Computed values

PtPbPO6 (P312) (on the lattice of PtPbAsO6) was studied in optB88-vdW, where its density of states within about 0.2 eV of the Fermi level equals 0.765 states/eV per atom.

Within LDA, Mg3ZnO2S2 (C2) is found to have a calculated band gap of 2.14 eV.

Within SOGGA, KNaZn2Sb2 (P-3m1) (remark: doubtful) is found to have a mean electronic relative permittivity of 14.02 and a long-wavelength refractive index (mean over directions) of 3.745.

Within PBEsol, Zr2Cu2Ag2InAl (P-4m2) is found to have a lowest optical phonon at the zone centre (negative if imaginary) of 45.60 cm⁻¹, a resistivity from phonons at 300 K (in the basal plane) of 24.27 μΩ cm, a resistivity from phonons at 300 K (along c) of 22.97 μΩ cm, an electron-phonon coupling constant λ of 0.415 and an electrons' mean free path at 300 K of 5.966 nm.